Calculated properties

DFT (PBEsol) predicts that the (221) surface plane of W-Ni-Ir compound WNiIr2 (#63) (spin-paired calculation) has a surface energy per unit area of 3.04 J/m2.
r2SCAN meta-GGA predicts that the calcium yttrium sulfide Ca2YS3 (#12) has a transparency bandwidth above the lowest plasmon energy of 2.13 eV, a photon-energy span of the hyperbolic band of 0.00 eV, a C* (CIE L*C*h) of 23, a CIE 1976 lightness (L*) of 23, a CIELAB a* of 11 and a b* (yellowness/blueness) of -20.